Computed values

Q: What does LAK on r2SCAN geometries give for a Zn atom (neighbours O at 1.95, 1.95, 2.01 and 2.01 Å; nearest metal Zn at 2.96 Å; 4.18 Å from the defect) at interstitial H (charge 0; as H on metal; nearest metals Zn at 1.8 Å, Ga at 3.1 Å, Zn at 3.2 Å, In at 3.2 Å and In at 3.3 Å) in underdense amorphous InGaZnO4 of density 5.24 g/cm³ (remark: a learned potential made the glass; this form is never the stable one in HSE06)?
A: The site-projected s spin magnetisation (PAW sphere) is 0.001 electrons, the l = 1 projected spin population in the atom's PAW augmentation sphere is 0.006 electrons and the net spin of d character in the atom's projector augmented-wave sphere is 0.007 electrons.

Q: What does LAK on r2SCAN geometries give for an H atom (neighbours Zn at 1.63 Å (which has 3 O), Zn at 1.87 Å (4 O), In at 2.42 Å (5 O); nearest O at 2.20 and 2.65 Å) at interstitial H (charge 0; as H on metal; nearest metals Zn at 1.6 Å, Zn at 1.9 Å, In at 2.4 Å, Zn at 3.1 Å and Zn at 3.2 Å) in amorphous In-Zn oxide (In:Zn = 1:1) (remark: a learned potential made the glass; the structure isn't a minimum in HSE06; this form is never the stable one in HSE06)?
A: The site-projected s spin magnetisation (PAW sphere) is 0.114 electrons.